Computed values

r²SCAN gives Zr2Ti2Mo3N7 in R3m a calculated energy band gap of 0.00 eV.
PET-OMat-S (machine-learned potential) predicts that PbSn2Se3 in Immm, orthorhombic ((001) in-plane biaxial strain of +0.75%) has an average volume per atom of 28.8 Å³ per atom.
HSE12+SOC predicts that LaPdPb2 in Cmcm, orthorhombic has an average volume per atom of 26.8 Å³ per atom.
SOGGA predicts that CsMoSO6 in P312, trigonal (remark: doubtful) has an average volume per atom of 15.5 Å³ per atom.
PBEsol gives orthorhombic BeSiN2 in Pna21 (-1.5% biaxial strain in the (010) plane) a conduction-band effective mass of 0.47 m0.
PBEsol gives ZrCr2Ge2 in I4/mmm, tetragonal (pressure: 7.5 GPa) a density of states N(E) averaged over approximately EF ± 0.2 eV of 0.726 states/eV per atom and a largest atomic spin magnetic moment of 1.369 μ_B.
rMS-RPBEl predicts that CaIr2In2 in I4/mmm, tetragonal (initial space group I4/mmm) has an average volume per atom of 21.9 Å³ per atom.
PBEsol gives Ru3Rh2Co7 in P3m1 an E_form of 0.11 eV/atom.